Calculated properties

- a-SiO2 with 4.1 OH/nm², reaction O-H* + AlCl3 → O-AlCl2* + HCl (first ligand exchange), 1.45 nm² supercell: transition-state theory on r2SCAN+rVV10 (remark: this method missed its lab check on barriers; a lower path may exist; one patch of a glass that a learned potential made; the products lie above the transition state) log10 k (s⁻¹) for barrier crossing from the adsorbed state, 100 °C 4.4, log10 k (s⁻¹) for barrier crossing from the adsorbed state, 200 °C 6.0, log10 k (s⁻¹) for barrier crossing from the adsorbed state, 300 °C 7.0, log10 k (s⁻¹) for barrier crossing from the adsorbed state, 400 °C 7.7
- amorphous Al2O3 on β-Ga2O3(-201), O atom (bonded to 3 Al at 1.78 to 1.84 Å; 4.6 Å from the defect's centre; 3.6 Å into the amorphous Al2O3 from the interface) at an O vacancy (charge +2; 5.4 Å into the amorphous Al2O3 from the interface) in a stack: HSE06 ΔSCF (remark: atoms' shifts narrowly missed their lab check; one small model of the interface; the glass has partly ordered; includes a wider rearrangement of the stack; atoms move off their sites; includes this model's interface dipole) core-level O 1s binding-energy shift (relative to the mean line inside the β-Ga2O3 without the defect) 1.28 eV
- •Si≡O3 center with H added close to the SiO2/4H-SiC{0001} interface, d = 4.6 Å into a-SiO2 from interface 1, 4H-SiC(0001) Si face / a-SiO2: DFT-HSE06 (remark: one site in one model; a lower structure may be missing; this method missed its lab check) passivation energy (negative if exothermic) relative to molecular H2, for EF at the 4H-SiC mid-gap -1.48 eV
- bare a-Al2O3, F atom (bonded to Al of the surface; accepting an H bond from O) of reacted HF (split into F (on Al) and H (on O)), surface coverage 0.90 nm⁻²: r2SCAN ΔSCF on r2SCAN+rVV10 geometries (remark: not checked against measurements; one small patch, and a learned potential made the glass; other products may be lower) F 1s binding energy minus that of F bonded to H in gaseous HF -3.04 eV, F 1s BE shift, initial-state part (reference: F bonded to H in gas-phase HF) -0.61 eV, screening contribution to the F 1s binding energy shift with respect to F bound to H in gaseous HF -2.43 eV